DFT results

(100)-oriented CdHg4Se4Te surface in I-4m2, 8.8 Å thick by SCAN+rVV10 -> electron affinity (EA) 4.7 eV
Si2GeSn in I212121, neutral Ge-on-Si antisite (next to 2 Ge and 2 Si), 32-atom cell, from the pure elements by PET-OMat-S (machine-learned potential) -> formation energy E_f -0.1 eV
Sc13Cu12BO26 in R-3 by DFT-r2SCAN -> unit-cell edge length a 11.69 Å, c lattice constant 16.82 Å
In2Ga2SSe3 in Pm by r²SCAN+D3(BJ) -> computed E_g 1.1 eV
Y4Ag2ZnAl in R-3m by DFT-r2SCAN -> E_form -0.4 eV/atom
CsAuS in Cmcm, arsenic substituting for sulfur, sublattice concentration 1/8 by DFT-HSE06 -> unit-cell edge length a 7.132 Å, unit cell dimension b 8.636 Å, c lattice constant 6.997 Å, mean distance between the dopant and its 2 nearest neighbours 2.411 Å, per-atom volume change ΔV/V_0 1.403 %
SrCaI4 in P2/m by HSE06+D3(BJ) -> computed max. energy gap near E_F 4.301 eV, computed occupied-unoccupied gap 4.301 eV
Co3Pd, (0001) film, around 8 Å in thickness by PBEsol+SOC -> computed E_g 0.0 eV
PtPd8Sn2, (001) film, thickness: approx. 12 Å, indexing: ordered cell, substitution: Ni for outermost Pd by HSE12s -> density of states within about 0.2 eV of the Fermi energy 0.331 states/eV per atom, spin polarisation in the vicinity of the Fermi level -16.71 %, largest local magnetic moment (spin contribution) 1.736 μB
Cd2Hg2Zn4Se7S in Pm by DFT-PBEsol -> energy relative to the composition-weighted average of CdHgZn2S4 and CdHgZn2Se4 in their R3m forms -4.030 meV per atom
MgHg7S2Te6 in Pm by DFT-HSE06 (remark: doubtful: it includes the strain energy of another functional's geometry) -> energy relative to the composition-weighted average of Mg4STe3 and Hg4STe3 in their R3m forms -21.52 meV per atom
Ba2MgCu2 in P4/mbm, manganese substituting for copper, 25% Mn doping by DFT (LDA) -> density of states within about 0.4 eV of the Fermi energy 0.925 states/eV per atom, spin polarisation in the vicinity of the Fermi level -23.82 %, total spin moment m_s of the cell 3.91 μB, largest local magnetic moment (spin contribution) 3.793 μB
(10-10)-oriented CoNiGe surface in P-62m, 22.8 Å thick by DFT-PBEsol (remark: doubtful) -> surface energy per unit area 2.0 J m⁻²
In6Ga2TeSe7, sheet by HISS -> computed max. energy gap near E_F 2.598 eV, computed occupied-unoccupied gap 2.598 eV
(010)-oriented InAlTe3 surface in Cc, 12.9 Å thick by PBEsol+D3(BJ) -> IP 4.9 eV
Zn2HfO4 in Imma by DFT-r2SCAN -> unit-cell edge length a 5.986 Å, unit cell dimension b 6.266 Å, c lattice constant 8.745 Å
SrMn2F6 in P-31m, neutral Li interstitial, 27-atom cell by DFT-PBEsol (remark: doubtful: the moment doesn't fit the electron count, so bands are partly filled on this k-mesh) -> total spin moment m_s of the cell 29.52 μB, largest local magnetic moment (spin contribution) 4.343 μB
TaW2Mo8 in C2/m by HSE12s -> density of states within about 0.4 eV of the Fermi energy 0.399 states/eV per atom
Ta6Ru7 in R-3m by PET-MAD-S 1.6 (machine-learned potential) -> minimum optical phonon frequency ω_min at the Γ point (imaginary modes negative) -71.44 1/cm
ScCuAg4 in R3m by MS-PBEl -> density of states within about 0.4 eV of the Fermi energy 0.523 states/eV per atom
Cs3YF6 in P-1, neutral Kr interstitial, 30-atom cell, from the pure elements by DFT-PBEsol -> formation energy E_f 1.2 eV
(110)-oriented Ti5Te4 surface in I4/m, 21.4 Å thick by HISS (remark: doubtful: it includes the strain energy of another functional's geometry) -> surface energy per unit area 0.4 J m⁻²
Sb2STe2 in P2/m, sheet, layer number N = 1 by SG4 (remark: doubtful: it includes the strain energy of another functional's geometry) -> E_form -0.1 eV/atom
(10-10)-oriented Zr2NiZn3 surface in P63/mmc, 13.2 Å thick by DFT-HSE06 -> density of states within about 0.2 eV of the Fermi energy 0.677 states/eV per atom
HgIn4P4S in R3m, Ge substituting for In (site 2 of 4), 1 in 16 by DFT-HSE06 -> computed max. energy gap near E_F 0.821 eV, computed occupied-unoccupied gap 0.000 eV
Hf2S in P63/mmc, manganese substituting for hafnium, sublattice concentration 1/16 by DFT-PBEsol -> energy of substitution 1.7 eV
PtPdSi2 in P21/m, ε_biaxial = -2%, strain plane (100) in the ordered-cell basis by DFT-PBEsol -> unit-cell edge length a 5.669 Å, unit cell dimension b 3.480 Å, c lattice constant 5.865 Å
YBiO2I2, tellurium substituting for iodine (next to 1 Bi, 4 I, 4 O and 4 Y) in a sheet, sublattice concentration 1/8 by DFT-r2SCAN (remark: doubtful) -> work function φ 6.4 eV
CoPt2Cu2 in R-3m by MACE-MPA-0 (machine-learned potential) (remark: without LO-TO splitting) -> highest Γ-point phonon frequency 236 1/cm
CaIrPtSi2 in P4/nmm by optB86b-vdW -> density of states within about 0.2 eV of the Fermi energy 0.366 states/eV per atom
HfPdIn2 in P4/mmm, neutral In-on-Pd antisite, 32-atom cell by r²SCAN+SOC -> density of states within about 0.4 eV of the Fermi energy 0.365 states/eV per atom
wolframite-type InVO4 in P2/c, lithium substituting for vanadium, sublattice concentration 1/4 by B1WC -> computed max. energy gap near E_F 0.736 eV, computed occupied-unoccupied gap 0.000 eV, total spin moment m_s of the cell 4 μB, largest local magnetic moment (spin contribution) 0.561 μB